Formula  System  Theory  Remark  Result
a-InGaZnO (In:Ga:Zn = 2:1:3)  O atom (bonded to 2 In, 1 Ga and 1 Zn at 1.83 to 2.35 Å), no defects, quench #7  LAK on r2SCAN geometries  such values missed their lab check; a learned potential made the glass  quadrupole coupling C_Q of ¹⁷O -2.72 MHz
amorphous Ga-Zn oxide (Ga:Zn = 2:1)  Zn atom (bonded to 4 O at 1.91 to 2.09 Å), defect-free, quenched sample 8  LAK on r2SCAN geometries  such values missed their lab check; a learned potential made the glass  quadrupole coupling C_Q of ⁶⁷Zn 32.1 MHz